{"compound": "Zr3GeO8", "space_group": "Immm", "system": "-2% [010] uniaxial strain", "method": "PET-MAD-S 1.6 (machine-learned potential)", "strain energy per atom [meV/atom]": 6.303, "uniaxial stress σ (positive in tension) [GPa]": -8.543}
{"compound": "HfZrSiGeTe8", "system": "two-dimensional structure, +2% uniaxial strain along the shortest lattice vector, other dimensions fixed", "method": "SevenNet-l3i5 (machine-learned potential)", "strain energy per atom [meV/atom]": 1.680, "uniaxial stress as force per unit width (positive for tension) [N/m]": 0.722}
{"compound": "Pb2ZrSnO6", "space_group": "P4mm", "system": "-2.25% biaxial strain in the (100) plane", "method": "PET-OMat-S (machine-learned potential)", "strain energy per atom [meV/atom]": 12.33, "⟨σ_∥⟩ (tension positive) [GPa]": -6.383}
{"compound": "Si2GeSn", "space_group": "Cm", "system": "+3.6% shear strain between [010] and [100]", "method": "PET-OMat-S (machine-learned potential)", "strain energy per atom [meV/atom]": 3.304, "shear stress τ [GPa]": 1.206}
{"compound": "wurtzite SiGe", "system": "-1% [1-100] uniaxial strain", "method": "PW91", "strain energy per atom [meV/atom]": 1.014, "uniaxial stress σ (positive in tension) [GPa]": -1.466}
{"compound": "sulfur", "space_group": "Pbam", "system": "uniaxially strained by +2% along [001], zero transverse strain", "method": "PBE+D3(BJ)", "remark": "doubtful", "strain energy per atom [meV/atom]": 5.512}
{"compound": "InAl3N4", "space_group": "P3m1", "system": "+2% biaxial strain in the (0001) plane, other dimensions held", "method": "PET-MAD-S 1.6 (machine-learned potential)", "strain energy per atom [meV/atom]": 12.40, "⟨σ_∥⟩ (tension positive) [GPa]": 8.216}
{"compound": "MoSn2", "space_group": "P6222", "system": "+1.6% (0001) biaxial strain", "method": "SevenNet-l3i5 (machine-learned potential)", "remark": "doubtful: it relaxed to a cell whose proportions differ from the given one's by over 8%", "strain energy per atom [meV/atom]": 1.536, "⟨σ_∥⟩ (tension positive) [GPa]": 0.711}